reaction SiH2Cl2* → SiH2Cl* + Cl* on Si-terminated PtSi(011) (axes b < a < c) precovered with 3.8 CH2CHCH2 per nm², cell cross-section 1.58 nm^2
functional: RPBE//rev-vdW-DF2
remark: not checked against measurements
reaction energy (each species adsorbed separately): -0.34 eV